First-principles data

We ran harmonic transition-state theory on rev-vdW-DF2 on the reaction Al(acac)Cl2* → AlCl2* + acac* on Al-terminated θ-CuAl2(001) (acac: acetylacetonate) (remark: this method missed its lab check on barriers; the surface itself rearranges; DFT didn't follow the whole path) and found that its log10 of the backward rate constant in site⁻¹ s⁻¹ at 300 °C and unit coverages is 7.0.
When an N atom (in C6H16NSi; bonded to 2 C and Si) of reacted SiH3(NiPr2) (split into C6H16NSi (on Mo) and H (on Mo)) on pristine molybdenum (110) substrate (coverage 0.89 per nm²) is calculated with PBEsol ΔSCF on r2SCAN+rVV10 geometries (remark: its lab check passed, but had no case like this; other products may be lower), the N 1s binding energy (referenced to the Fermi level, calibrated to one measured line) is 398.12 eV.
We ran PW6B95-D3(BJ)//ωB97X-D3(BJ) on an intermediate in the gas-phase ligand metathesis WF₆ + AlCl₃ → WClF₅ + AlCl₂F (singlet, with both the old and the new bonds) (remark: not checked against measurements) and found that its enthalpy relative to the separated reactants at 298 K is -30.2 kJ mol⁻¹.
We ran rev-vdW-DF2 on adsorbed CFO on Ir(111) and found that its net Bader charge of the adsorbate is -0.36 e, its adsorption-induced work function shift Δφ for a surface area of 1.03 nm² per adsorbate is 0.10 eV and its harmonic ν_max of the adsorbate is 1401 cm^-1.
When one N2 molecule in amorphous-phase ZrO₂ (at one cell's bottleneck, in a ring of 6 Zr and 6 O atoms, centred 1.32 Å from the nearest atom of the undisturbed glass, closest contact N to O 2.09 Å) is calculated with r2SCAN+rVV10 (remark: not checked against measurements; a learned potential made the glass; bonds of the glass change; for the intact gas, which may also react with the glass; a lower path may be missing), the permeation energy barrier ΔE_perm (top of the easiest pathway through the glass, with the free gas as zero) is 5.33 eV, the bottleneck energy of the easiest diffusion path through the glass, relative to the most stable site is 4.27 eV and the permeation-barrier zero-point correction ΔE_ZPE is 0.09 eV.
When the gas-phase ligand exchange ScBr3 + AlH(CH3)2 → ScHBr2 + Al(CH3)2Br is calculated with ωB97X-D3(BJ), the reacting Sc-Br bond length in reactant 1 is 2.41 Å, the MBO of the reacting Sc–Br bond in reactant 1 is 1.12, the Hirshfeld charge q_Sc in reactant 1 is 0.59 e, the bond distance d(Al–H) (reactant 2, reacting bond) is 1.59 Å, the Al–H Mayer bond order in the second reactant (reacting bond) is 0.94 and the Al Hirshfeld charge (reactant 2) is 0.55 e.
We ran DFT (r2SCAN) on an O atom (bonded to 2 In and 1 Zn; 2.42 Å from the defect) at an O vacancy (charge +2; the missing O was bonded to 3 In; nearest metals In at 2.3 Å, In at 2.5 Å, In at 2.7 Å, In at 3.2 Å and Ga at 3.5 Å) in non-crystalline InGaZnO₄ formed by cooling at 270 kelvin per picosecond (remark: such values missed their lab check; a learned potential made the glass) and found that its C_Q (e²qQ/h) of ¹⁷O is 6.45 MHz and its asymmetry parameter η of the electric field gradient tensor is 0.78.
When the reaction AcOH → OAc* + H* (by O-H scission, with further changes of bonds; AcOH = acetic acid) on bare C54-TiSi2(001) (1.57 nm² cell, gas at 10 Pa) is calculated with transition-state theory on rev-vdW-DF2//r2SCAN+rVV10 (remark: this method missed its lab check on sticking probabilities; includes a rearrangement of the surface; its electronic state is in doubt; other bonds change too; the slab has a lower form), the Arrhenius activation energy for reaction from the adsorbed state (250 °C) is 0.65 eV and the base-10 logarithm of the unimolecular rate constant from the adsorbed state in s⁻¹ at 250 °C is 6.8.
We ran DFT (r2SCAN) on an O atom (bonded to 3 In; 4.00 Å from the defect) at interstitial H (charge -1; as H on metal; nearest metals In at 1.8 Å, In at 1.9 Å, Zn at 3.1 Å, In at 3.3 Å and Ga at 3.3 Å) in a-InGaZnO (In:Ga:Zn = 4:1:1) (remark: such values missed their lab check; a learned potential made the glass; usually not the lowest form at this charge) and found that its C_Q (e²qQ/h) of ¹⁷O is 3.81 MHz and its asymmetry parameter η of the electric field gradient tensor is 0.71.
When O_i in a-In-Zn-O (In:Zn = 1:3) (at a site where it rests at charge 0 as a peroxide ion, with O bonded to Zn at 2.06 Å, Zn at 2.06 Å, In at 2.40 Å, and O bonded to Zn at 1.96 Å, Zn at 2.16 Å, Zn at 2.24 Å, Fermi level at the conduction band minimum, against ½O2) is calculated with HSE06 (relaxed in HSE06) (remark: a learned potential made the glass; not checked against measurements, and a related check on crystals missed; one site in one model; includes a lasting rearrangement of the glass), the defect formation energy, q = -2 is -0.61 eV.
When H trapped at a vacancy in Fe in Im-3m (ferromagnetic, H next to 5 Fe) is calculated with RPBE, the energy quantum of the softest of the three localised hydrogen vibrations with the host held fixed is 58 meV, the second-lowest of the three local vibrational mode energies of H (host atoms fixed) is 58 meV and the highest vibrational mode energy ħω of H (host atoms fixed) is 155 meV.
When adsorbed CH₃C(N)NC(CH₂)O on Cu(111) is calculated with r2SCAN+rVV10//rev-vdW-DF2 (remark: the same calculation in rev-vdW-DF2 missed its lab check), the formation energy referenced to gas-phase CH₄, H₂O, NH₃ and H₂ is 6.27 eV.
We ran hybrid DFT (HSE06) on near-interface oxygen vacancy in a-HfO₂/a-InGaZnO₄ (0.5 Å into the amorphous InGaZnO4 from interface 2, total charge +2, reaction: H in the O vacancy + H on a nearby anion → the vacancy + H2) (remark: one path at one site in one model; not checked against measurements) and found that its reverse activation energy is 0.23 eV.
When Ni(CH₃CH(CH₃)NCHCHNC(CH₃)CH₃)* → Ni* + CH₃CH(CH₃)NCHCHNC(CH₃)CH₃* on NiAl(110) (mixed Al/Ni termination) is calculated with optB88-vdW//rev-vdW-DF2 (remark: this method puts whole depositions too far uphill), the reaction energy with each species adsorbed separately is 0.36 eV.
When the reaction PhEt* + O* → cyclo[C(CHCH3)CHCHCHCHCH]* + OH* on Ru(10-11) (PhEt: ethylbenzene) is calculated with r2SCAN+rVV10//rev-vdW-DF2 (remark: not checked against measurements), the reaction energy with each species adsorbed separately is -0.09 eV.
We ran TASK on r2SCAN geometries on Nb-doped In₂O₃ (Ia-3, 6.25% of In sites substituted, 1.9×10²¹ cm⁻³) (periodic array of neutral dopants, site beside 6 O, at the undoped r2SCAN lattice, site symmetry 2, no spin-orbit coupling) (remark: not checked against measurements; another form is close in energy, and other methods may prefer it) and found that its Fermi level relative to the conduction band minimum in the rigid-band model of the undoped host with the same number of electrons is 1.593 eV and its electronic density of states at EF from the undoped band structure, rigidly filled with the same number of conduction electrons is 2.4e+21 per eV per cm³.